{"compound": "Tl5I4Cl", "space_group": "I4", "method": "r2SCAN+rVV10", "volume [Å³/atom]": 39.8}